First-principles data

Crystal; Method; Result
silicon containing 10^20 boron atoms per cm³ and grown at 800 °C; VASP (PBEsol with hybrid band edges); "log10 of the holes per cm³ 20.00; log10 of the compensating charge per cm³ 12.6; supersaturation 0.399 eV"
InP with 2×10¹³ cm⁻³ Zn at +0.5% strain; VASP (r2SCAN); "binding energy 39.2 meV; rms radius 2.59 nm; freeze-out temperature 48.8 K"